{"compound": "SmNi4Sn", "space_group": "Cmmm", "system": "(010) surface", "method": "RPBE", "activation barrier E_a for dissociating gaseous CO on the surface, calculated with the RPBE functional [eV]": 0.81, "dissociation barrier of adsorbed CO (RPBE) [eV]": 2.46, "transition-state energy E_TS for dissociative adsorption of CO with the RPBE functional [eV]": 0.81, "RPBE molecular adsorption energy of CO [eV]": -1.65, "DFT-RPBE energy of side-by-side CO dissociation products [eV]": -1.12}
{"compound": "hexagonal WFeP2", "space_group": "P63/mmc, no. 194", "system": "(0001) facet", "method": "RPBE", "activation barrier E_a for dissociating gaseous CO on the surface, calculated with the RPBE functional [eV]": 1.37, "dissociation barrier of adsorbed CO (RPBE) [eV]": 3.12, "transition-state energy E_TS for dissociative adsorption of CO with the RPBE functional [eV]": 1.37, "RPBE molecular adsorption energy of CO [eV]": -1.76, "DFT-RPBE energy of side-by-side CO dissociation products [eV]": -0.40}